Calculated properties

[r²SCAN] FePd3Pt4 [I4/mmm]: C11 = 304 GPa, C12 = 196 GPa, C13 = 180 GPa, C33 = 301 GPa, C44 = 98.5 GPa, C66 = 121 GPa
[r²SCAN] Na2MnRh2S6 [C2/m]: C46 = 8.8 GPa
[r²SCAN] SrNiIn5 [P4/mmm]: C11 = 99.3 GPa, C12 = 32.6 GPa, C13 = 30.5 GPa, C33 = 90.8 GPa, C44 = 20.4 GPa, C66 = 37.0 GPa
[r2SCAN+rVV10] TaWTeSe3 [Pm]: C44 = 13.2 GPa, C55 = 13.9 GPa, C66 = 64.6 GPa, C15 = -3.5 GPa, C25 = 3.1 GPa, C35 = -0.1 GPa
[r2SCAN+rVV10] C10H22O2Sn [P-1]: C11 = 25.6 GPa, C12 = 2.4 GPa, C13 = 5.8 GPa, C22 = 15.0 GPa, C23 = 7.4 GPa, C33 = 21.5 GPa
[r2SCAN+rVV10] La3RuTe [Pnma]: C44 = 25.8 GPa, C55 = 24.4 GPa, C66 = 24.5 GPa
[r2SCAN+rVV10] C18H18O6Zn [C2]: C11 = 37.2 GPa, C12 = 14.8 GPa, C13 = 6.9 GPa, C22 = 27.2 GPa, C23 = 11.0 GPa, C33 = 17.3 GPa
[r2SCAN+rVV10] CsTlWS4 [P21/m]: C11 = 37.8 GPa, C12 = 9.0 GPa, C13 = 11.9 GPa, C22 = 42.7 GPa, C23 = 9.5 GPa, C33 = 36.1 GPa
[r²SCAN] LiMoO2(AsO4) [Pna21]: C44 = 54.0 GPa, C55 = 55.6 GPa, C66 = 54.2 GPa
[r²SCAN] YSc2IrO8 [Cmmm]: C44 = 65.4 GPa, C55 = 63.5 GPa, C66 = 22.3 GPa
[r2SCAN+rVV10] LiPdCl4 [P-1]: C45 = -0.7 GPa, C46 = -0.2 GPa, C56 = 0.4 GPa
[r²SCAN] BTO [P21/m]: C11 = 86.0 GPa, C12 = 19.3 GPa, C13 = 38.6 GPa, C22 = 162 GPa, C23 = 32.1 GPa, C33 = 85.6 GPa
[r²SCAN] Sc4HfCu5 [P4/mmm]: C11 = 147 GPa, C12 = 77.7 GPa, C13 = 78.9 GPa, C33 = 150 GPa, C44 = 51.6 GPa, C66 = 55.3 GPa
[r²SCAN] phenacite (beryllium silicate): C15 = 0.0 GPa
[r²SCAN] Sc4NS2 [Cmmm]: C44 = 61.1 GPa, C55 = 96.4 GPa, C66 = 61.2 GPa
[r2SCAN+rVV10] SrSn3Se4 [Pm]: C46 = 0.1 GPa
[r2SCAN+rVV10] C18H48GeSi4 [R3]: C11 = 17.3 GPa, C12 = 6.9 GPa, C13 = 5.2 GPa, C33 = 23.8 GPa, C44 = 5.3 GPa, C14 = 1.8 GPa
[r²SCAN] Ca3Ga2Al4 [C2/m]: C11 = 107 GPa, C12 = 24.9 GPa, C13 = 22.7 GPa, C22 = 132 GPa, C23 = 31.9 GPa, C33 = 87.7 GPa
[r²SCAN] Y3Mg3Pt2Ag [P-62m]: C11 = 109 GPa, C12 = 61.8 GPa, C13 = 70.4 GPa, C33 = 105 GPa, C44 = 31.6 GPa
[r2SCAN+U] V4O3F9 [P1]: C44 = 66.9 GPa, C55 = 74.8 GPa, C66 = 44.2 GPa, C14 = 38.9 GPa, C15 = -1.1 GPa, C16 = 1.0 GPa
[r²SCAN] Sr2AgAu4Ga3 [P-4m2]: C11 = 99.3 GPa, C12 = 49.4 GPa, C13 = 75.2 GPa, C33 = 98.5 GPa, C44 = 19.4 GPa, C66 = 14.2 GPa
[r2SCAN+rVV10] Sb2TeS2 [C2/m]: C46 = 1.0 GPa
[r²SCAN] Mg2ZrRh3 [P-3m1]: C11 = 246 GPa, C12 = 106 GPa, C13 = 98.3 GPa, C33 = 249 GPa, C44 = 67.5 GPa, C14 = 2.1 GPa
[r²SCAN] NdRu2Ge2 [I4/mmm]: C11 = 236 GPa, C12 = 106 GPa, C13 = 87.7 GPa, C33 = 196 GPa, C44 = 66.5 GPa, C66 = 93.7 GPa
[r²SCAN] YRh2Pt3 [Cmmm]: C44 = 76.7 GPa, C55 = 77.9 GPa, C66 = 82.3 GPa
[r²SCAN] TaV2W2Si10 [I4/mmm]: C11 = 341 GPa, C12 = 143 GPa, C13 = 100 GPa, C33 = 497 GPa, C44 = 220 GPa, C66 = 209 GPa
[r²SCAN] Ba2Sr2PdAu2 [C2/m]: C46 = -2.7 GPa
[r²SCAN] Nb12MoO33 [P1]: C45 = 0.2 GPa, C46 = -0.1 GPa, C56 = 2.3 GPa
[r²SCAN] InGaSn2 [P4/mmm]: C11 = 55.4 GPa, C12 = 45.4 GPa, C13 = 42.9 GPa, C33 = 55.8 GPa, C44 = 13.8 GPa, C66 = 4.8 GPa
[r²SCAN] ScPt2Zn [P4/mmm]: C11 = 206 GPa, C12 = 170 GPa, C13 = 110 GPa, C33 = 332 GPa, C44 = 58.8 GPa, C66 = 94.2 GPa
[r²SCAN] VW [Imma]: C11 = 395 GPa, C12 = 188 GPa, C13 = 179 GPa, C22 = 354 GPa, C23 = 229 GPa, C33 = 343 GPa
[r²SCAN] V3Ni4P4 [Pm]: C44 = 113 GPa, C55 = 95.9 GPa, C66 = 116 GPa, C15 = 2.1 GPa, C25 = -2.2 GPa, C35 = 10.2 GPa